First-principles data

HSE06 ΔSCF on r2SCAN geometries run on monoclinic HfO2 (P21/c), Zr on Hf's site next to interstitial N, charge -1, on the O site with 3 Hf at 2.04 to 2.14 Å, atom: Zr with 7 O at 2.05 to 2.34 Å and 1 N at 2.22 Å, part of the defect (remark: such values missed their lab check, which had only other elements) finished: Zr 3d core-level binding energy shift relative to substitutional Zr on the Hf site in charge state 0 = -0.61 eV
ωB97X-D3(BJ) run on transition structure for RuH(C₆H₆)(CH₃) formation from Ru(C₆H₆) and CH₄ by gas-phase oxidative addition, S = 0 pathway, step 2 of 2 (remark: spin-contaminated) finished: length of the C–H bond that is cleaved in the reaction = 1.32 Å, C-H MBO (bond broken on reaction) = 0.54, r(Ru–C) for the bond made in the reaction = 2.23 Å, Mayer bond order for the ruthenium–carbon bond established in the course of the reaction = 0.50, r(Ru–H) for the bond made in the reaction = 1.66 Å, Mayer bond order for the ruthenium–hydrogen bond established in the course of the reaction = 0.47
TASK on r2SCAN geometries run on zinc-blende SiC (3C, F-43m) with 3.12% In substitution on the Si sublattice (1.5×10²¹ dopants/cm³), periodic charge-neutral doping, pristine r2SCAN lattice constants, SOC not included (remark: not checked against measurements; its carriers are neither clearly free nor bound) finished: moment carried by the atoms neighbouring indium = 0.20 μB
r2SCAN on HSE06 geometries run on α-quartz silica (P3₂21), Sn_Si–S_O, charge +3, spin 1/2, about C1 symmetry, nucleus: O with 2 Si at 1.59 to 1.63 Å, 3.91 Å from the atom with the most spin finished: ¹⁷O quadrupole coupling constant = -5.19 MHz, site spin magnetisation (Voronoi-cell integration) = 0.004 electrons
LAK ΔSCF on r2SCAN geometries run on a-InZnO (In:Zn = 2:1), In atom (with a share of the trapped electrons; neighbours O at 2.13, 2.18, 2.20 and 2.23 Å; nearest metal In at 2.85 Å; 1.86 Å from the defect) at an O vacancy holding one H (charge -1; as H on metal; the missing O was bonded to 3 In; nearest metals In at 1.9 Å, In at 2.0 Å, In at 2.7 Å, Zn at 3.0 Å and Zn at 3.1 Å) (remark: not checked against measurements; a learned potential made the glass; it may ionize in a larger cell; metals trap two of the electrons, and in HSE06 such forms are almost never as stable as charge +1; without the cell's charged background, about 0.2 eV higher per unit of positive charge) finished: In 3d core-level shift (CLS) from the mean In binding energy in the pristine film = -0.48 eV
optB88-vdW//rev-vdW-DF2 run on cyclo[CCH₂CH₂CHCHCHCH₂CH]_ads → cyclo[CCH₂CH₂CCHCH₂CHCH]_ads + H_ads at the iridium (100) surface (remark: the same calculation in rev-vdW-DF2 missed its lab check) finished: intrinsic activation energy of the surface step, from the adsorbed reactant = 0.50 eV
HSE06 at r2SCAN's lattice run on HZO (Pc), point defect Al_Hf, polar orthorhombic phase, alternating Hf and Zr (001) layers, charge state -1, C1 symmetry finished: mean bond length d_Al–O from the defect Al to its 3 nearest O atoms (96-atom host supercell, 1×1×1 k-mesh) = 1.928 Å
RPBE on rescaled PBEsol geometries run on cobalt (Fm3̄m), solute element Ag at the (111)-oriented free surface, (332) vicinal, no reconstruction, step B (close-packed, triangular microfacet), 11.3 Å terraces, 1 Ag/7.3 Å of step (remark: the same calculation in r2SCAN+rVV10 missed its lab check) finished: step-edge binding energy Eb (most favourable terrace site to most favourable step site, positive for attraction to the step) = 0.28 eV, ΔE_step per unit step length (Ag, terrace → step) = -37 meV/Å, log₁₀ of the step/terrace Boltzmann population ratio per site at 25 °C (lowest-energy site of each, dilute limit) = 4.7, log₁₀ of the step/terrace Boltzmann population ratio per site at 200 °C (lowest-energy site of each, dilute limit) = 2.9, log₁₀ of the step/terrace Boltzmann population ratio per site at 400 °C (lowest-energy site of each, dilute limit) = 2.1
ωB97M-V/C-PCM//B3LYP-D4 run on aqueous-phase reaction between H₂O and Hf(OH)₃(NHHfF₃) forming Hf(OH)₃(NH₂) and HfF₃(OH), pure water as a continuum only, non-dissociated solutes at 1 mol/L (remark: checked against only a few measurements) finished: reaction free energy at 25 °C = -58.6 kJ mol⁻¹
ωB97X-D3(BJ) run on gaseous Ru(PF3)5⁻, doublet, anion of: pentakis(trifluorophosphine)ruthenium finished: Hirshfeld charge of the ruthenium atom = -0.12 e, least positive Hirshfeld charge on one trifluorophosphine ligand = -0.20 e, most positive Hirshfeld charge on one trifluorophosphine ligand = -0.12 e, Hirshfeld spin population on the Ru atom = 0.35, lowest Hirshfeld spin population on one trifluorophosphine ligand = 0.06, highest Hirshfeld spin population on one trifluorophosphine ligand = 0.43
r2SCAN meta-GGA run on platinum substituting for silicon with added hydrogen close to the interface between Si₃N₄ and Si(001), distance from interface 1 into the Si: 3.9 Å (remark: one site in one model; not checked against measurements) finished: binding energy Eb referenced to an isolated H atom, positive for a bound state, with the defect charge unchanged at +1 = 2.22 eV, binding energy Eb referenced to an isolated H atom, positive for a bound state, with the defect charge unchanged at 0 = 2.08 eV, binding energy Eb referenced to an isolated H atom, positive for a bound state, with the defect charge unchanged at -1 = 2.40 eV, binding energy Eb referenced to an isolated H atom, positive for a bound state, with the defect charge unchanged at -2 = 2.45 eV, binding energy referenced to a single H atom in vacuum (p-type limit with EF at the Si VBM, positive for exothermic binding) = 2.16 eV, Eb vs. free H atom (EF at Si midgap, positive if bound) = 2.08 eV
r2SCAN meta-GGA run on Sb at the Σ11 (332)[1-10] symmetric tilt grain boundary in bcc Mo, one solute atom per 0.93 nm² (remark: only its sign was checked against measurements) finished: Rice-Wang change in work of separation per solute atom, solute at its most stable site on either fracture surface (negative if embrittling) = -2.53 eV, areal change in separation energy caused by the solute, for the most favorable site on either fracture surface = -0.44 J m-2
DD-r2SCAN run on wurtzite AlN (P63mc), Y on Al's site next to a vacancy of N, in its lowest form at each charge (remark: the spin is unsure; not checked against measurements) finished: (0/−) defect level above the top of the valence band = 4.89 eV, ∂(ε(0/-1) − E_VBM)/∂P = 11 meV/GPa, pressure derivative of the (0/-1) level depth below the conduction-band minimum = 33 meV/GPa
r2SCAN+rVV10 run on Ru(0001) with a (2×2) O adlayer at quarter-monolayer coverage in hcp hollows, band of the symmetric Ru-O stretch of O bonded to In and three Ru (mixed with the O-In stretch of In bonded to two C and O; one mode per cell) at the reacting site after the step InMe3 → InMe2* + Me*, cell area 1.0 nm² (remark: such values missed their lab check in r2SCAN+rVV10; the product may have lower forms) finished: ν̃_harm = 560 cm^-1, harmonic wavenumber after deuteration (H → D) = 542 cm^-1
spin-polarized r2SCAN+rVV10 on geometries relaxed without spin run on shorted capacitor of polar (Pca21) Hf0.5Zr0.5O2 (001) on Ti-ended TiN(111) and under Ta(110), 8 cation planes thick, ordered alloy, rock-salt TiN and bcc Ta strained to fit the film, abrupt single-domain model, polarization counted from cubic fluorite, at the bottom electrode (remark: the same calculation in r2SCAN+rVV10 missed its lab check; includes any change in the interface's bonding) finished: electron barrier change ΔΦn upon polarization switching (away from the electrode minus toward it) = 0.59 eV
ωB97X-D3(BJ) run on the reactant complex of the gas-phase silylation RuF5 + SiH2Cl2 → Ru(SiHCl2)F4 + HF, quartet finished: length of the Ru–F bond that is cleaved in the reaction = 1.86 Å, Ru-F MBO (bond broken on reaction) = 0.76, length of the H–Si bond that is cleaved in the reaction = 1.46 Å, H-Si MBO (bond broken on reaction) = 0.95, r(Ru–Si) for the bond made in the reaction = 3.51 Å, Mayer bond order for the ruthenium–silicon bond established in the course of the reaction = 0.00
HSE06 ΔSCF on r2SCAN+rVV10 geometries run on hydroxylated monoclinic ZrO2(-111), with 4.5 bridging OH per nm², F atom (bonded to Si; accepting an H bond from O) of intact adsorbed SiF4, coverage 0.75 per nm² (remark: its lab check passed, but had no case like this; a bond of the surface opens) finished: EB(F 1s) (adsorbate-free surface E_vac = 0, calibrated to one experimental line) = 689.97 eV
PBE0-D3(BJ)//ωB97X-D3(BJ) run on gas-phase formation of Rh(CH₃CH₂O)(CO)₂ and HCl from RhCl(CO)₂ and CH₃CH₂OH by protonolysis (remark: the same calculation in ωB97M-V missed its lab check on activation energies; the saddle lies below the separated products) finished: 298 K activation enthalpy for the singlet channel measured from the separated-reactant asymptote = 26.4 kJ mol⁻¹
transition-state theory on rev-vdW-DF2//r2SCAN+rVV10 run on (110)-oriented ZnF₂ surface, ligand transfer F* + SOCl2 → Cl* + SOFCl, which hands Cl to a top Zn atom (originally bonded to 5 F), 1.65 nm² surface cell (remark: r2SCAN+rVV10 missed its lab check on barriers; a lower path may exist; the products lie above the transition state) finished: log10 r (r in s⁻¹ per free site) from the gas phase at 1 Torr, 150 °C = 2.2, log10 r (r in s⁻¹ per free site) from the gas phase at 1 Torr, 250 °C = 1.9, log10 r (r in s⁻¹ per free site) from the gas phase at 1 Torr, 350 °C = 1.8, log10 of the first-order rate constant in s⁻¹ for reaction of the adsorbed reactant at 150 °C = 4.6, log10 of the first-order rate constant in s⁻¹ for reaction of the adsorbed reactant at 250 °C = 6.2, log10 of the first-order rate constant in s⁻¹ for reaction of the adsorbed reactant at 350 °C = 7.3
PBEsol at r2SCAN's lattice run on wurtzite zinc oxide, Liᵢ–Ag_Zn, charge +1, Cs symmetry, local vibrational mode: the 2nd highest of 5 (remark: its lab check passed, but had no case like this; may lie within the host's longitudinal optical band) finished: ν_harm = 579 cm^-1
r2SCAN+rVV10 run on α-In₂Se₃-type monolayer Al₂S₂Se (S-Al-S-Al-Se, bottom to top), the polar form is the one with its fourfold metal below, uniform polarization reversal at fixed lattice, at the transition state (remark: not checked against measurements) finished: smallest Al-S separation for Al atoms having 6 neighbors = 2.29 Å, longest Al–S contact around Al in 6-fold coordination = 3.14 Å, smallest Al-Se separation for Al atoms having 6 neighbors = 2.39 Å, longest Al–Se contact around Al in 6-fold coordination = 2.44 Å
PBEsol ΔSCF on r2SCAN+rVV10 geometries run on hydroxylated rutile SnO₂(110) with terminal OH groups at 4.7 per nm² and bridging OH groups at 4.7 per nm², Zn atom (in C2H5Zn; bonded to C, and to 2 O of the surface) of the adsorbed product of the step O-H* + ZnEt2 → O-ZnEt* + C2H6, adsorbed at an areal density of 0.78/nm² (remark: not checked against measurements; the product may have lower forms) finished: Zn 2p3/2 core-level binding-energy shift relative to Zn with 2 C neighbours in gaseous DEZ = -1.23 eV
TASK run on C on Ga's site with added H near the interface of Al2O3 on GaN(0001), Al₂O₃/GaN interface 1, gallium-polar (0001) orientation of the GaN, 5.9 Å into the GaN (remark: one site in one model; a metastable level in HSE06; the passivant doesn't stay bonded at the defect; the same calculation in HSE06 missed its lab check) finished: trap energy ET − EV for the +2/+1 transition, with respect to the GaN valence band = 1.81 eV, trap energy ET − EV for the +1/0 transition, with respect to the GaN valence band = 1.78 eV
r2SCAN+rVV10 on rescaled rev-vdW-DF2 geometries run on Sc in place of one Si atom 5.4 Å below the Sc-terminated ScSi(010) surface, axes c < a < b (remark: the same calculation in rev-vdW-DF2 missed its lab check on pure metals; run without spin, though it may be magnetic) finished: substitution energy E_sub (Sc on the Si site, elemental solid reference states) = 3.33 eV
rev-vdW-DF2 run on clean Pt(111) single-crystal surface, ordered monolayer of the alkyne C6H10 (R-C≡CH → RCC* + ½ H2, R = butyl), grafting density 3.75 molecules/nm², 1 per simulation cell (remark: this kind of calculation missed its lab check) finished: height of the monolayer's topmost atom above that of the uncoated surface, excluding hydrogen atoms = 5.1 Å
r2SCAN meta-GGA run on aluminum arsenide (F4̄3m), O substituting for As at the Al core of a 90° Shockley partial, Burgers vector 1/6⟨112⟩, line along ⟨110⟩, glide plane (111), core structure: glide set, with the double-period reconstruction, one defect per 16.1 Å of line finished: shortest interatomic distance to O at the core in charge state +1 = 1.88 Å, Loewdin partial charge of the oxygen atom at the dislocation core, for overall defect charge +1 = -0.81 e, distance of the lowest-energy site from the dislocation core centre, charge state +1 = 1.0 Å, excess Voronoi cell volume in the defect-free core at its preferred segregation site (charge state +1) = 1.4 %
PBEsol in Quantum ESPRESSO on r2SCAN+rVV10 geometries run on Re/o-Hf₀.₅Zr₀.₅O₂/Re stack in short circuit ((001)-oriented Pca2_1 film, (0001)-oriented metal), 8 cation layers, ordered alloy, hcp Re strained to match the film, abrupt interfaces, single domain, polarization referenced to cubic fluorite (remark: the same calculation in HSE06 missed its lab check; the electrode is strained by up to 5.5%) finished: n-type Schottky barrier with polarisation pointing away from the interface = 1.32 eV, n-type SBH (polarization into the interface) = 2.18 eV, Φp (P pointing away from the interface) = 2.75 eV, depth of the valence-band maximum below the electrode Fermi level (P toward the interface) = 1.90 eV
harmonic transition-state theory on rev-vdW-DF2 run on the reaction H2O* → OH* + H* on Rh(111) precovered with 1.9 (MeCp) per nm², 1.57 nm² cell (remark: this method missed its lab check on clean surfaces' barriers) finished: log10(k1/s⁻¹), forward step, T = 200 °C = 5.4, log10(k1/s⁻¹), forward step, T = 300 °C = 6.5, log10(k1/s⁻¹), forward step, T = 400 °C = 7.2, lg(k_rev/s⁻¹) at 300 °C, site-normalised, unit coverages = 6.8, common logarithm of the reaction probability per surface collision from the gas phase at 300 °C, layer blocking not included = -4.2
RPBE//rev-vdW-DF2 run on surface decomposition of CH₃C(CH₃)NCHCHN* to CH₃C(CH₂)NCHCHN* + H* on the Al termination of NiAl(100) (remark: not checked against measurements) finished: reaction energy with each species adsorbed separately = -0.37 eV
RPBE run on a single H adatom on Nb(100) (remark: not checked against measurements) finished: adatom adsorption energy E_ads (gas-phase atom as zero, negative if bound) = -2.866 eV
PBEsol + non-self-consistent spin-orbit coupling on rescaled r2SCAN geometries run on OsAl (Pm3̄m), freestanding (100) thin film (t = 3.15 nm), 21 atomic layers, Al-terminated on both sides, T = 300 K, transport along [011] (remark: not checked against measurements) finished: conductance per unit width in the ballistic limit = 41.4 G₀/nm, conductance per unit cross-section in the ballistic limit = 1.02 ×10¹⁵ S/m², ratio of ballistic conductance per cross-sectional area to that of the bulk = 0.816, conductivity normalised by its bulk value at the same constant τ = 0.782
CCSD(T) with measured sublimation enthalpies run on reaction Ni(tmeda)Cl2(g) + 1/2 Si2H6(g) → Ni(s) + tmeda(g) + SiCl2(g) + 3/2 H2(g), tmeda: tetramethylethylenediamine finished: reaction enthalpy at 298 K = 1.38 eV